Crystal, Symmetry, System, Functional, Remark, Result
L12 TiAl3, -, "cadmium substitutional on titanium (Cd_Ti), 1-in-8 replacement", HSE06, -, density of states within about 0.4 eV of the Fermi level 0.410 states/eV per atom
CoPtNi2, I-4m2, "neutral nitrogen at an interstitial site (N_i), 32-atom supercell, elemental reference states", r2SCAN+rVV10, doubtful: it includes the strain energy of another functional's geometry, formation energy 1.08 eV
Sr2IrPtSn4, Amm2, -, BLYP, -, volume 27.0 Å³/atom
(010) Ga2Al3N5 surface, C2/m, 8.2-Å-thick slab, r2SCAN+D3(BJ)-ATM, -, surface energy 1.56 J/m2
(110) Ti3NbFe2 surface, P4/mmm, 10.4-Å-thick slab, MGGAC, -, density of states within about 0.2 eV of the Fermi level 0.695 states/eV per atom
K2AgSb, Cmcm, "cadmium substitutional on silver (Cd_Ag), 1-in-8 replacement", LDA, doubtful, net spin moment of the cell 0.001 μB; largest spin moment on one atom 0.000 μB
Y6VO12, R-3, "neutral Cu interstitial, 38-atom cell, from the pure elements", r2SCAN, -, formation energy -1.43 eV
(11-20) HfZr2NbN4 surface, R-3m, 8.0-Å-thick slab, HSE06, -, theoretical band gap 0.00 eV
orthorhombic CuGeO3, Pmma, "nickel substitutional on copper (Ni_Cu), 1-in-6 replacement", r2SCAN, not the ground state; doubtful: it includes the strain energy of another functional's geometry, substitution energy -0.53 eV
cubic HfV2O7, Pa-3, -, HISS, -, theoretical widest gap near the Fermi level 5.041 eV; theoretical gap between filled and empty levels 5.041 eV
ZnGeTe, P3m1, -, HSE06, -, density of states within about 0.4 eV of the Fermi level 0.316 states/eV per atom
CoNi3B2, Fmm2, -, PBEsol, -, density of states within about 0.4 eV of the Fermi level 0.773 states/eV per atom; spin polarisation near the Fermi level -16.34 %; largest spin moment on one atom 0.583 μB